Simulation summary

Q: What does HSE06+D3 give for C14H8Hg2I4S6 (space group P-1) (+0.75% equibiaxial strain in (001))?
A: The calculated smallest direct gap is 2.753 eV, the energy relative to the unstrained cell is -0.153 meV/atom and the mean in-plane stress, positive in tension is 0.072 GPa.

Task: estimate the r2SCANh result for ruthenium tetroxide (space group C2/c) (+2% equibiaxial strain in (001)).
Answer: calculated smallest direct gap 3.372 eV

Q: What does HSE06 hybrid DFT give for Sr3Al3Si2SbO14 (space group P321) (+0.75% biaxial strain in the (0001) plane)?
A: The calculated smallest direct gap is 6.005 eV, the energy relative to the unstrained cell is 0.901 meV/atom and the mean in-plane stress, positive in tension is 1.380 GPa.

Task: estimate the revPBE0 result for F6 Ga1 Y1 (space group Fm-3m).
Answer: calculated smallest direct gap 9.780 eV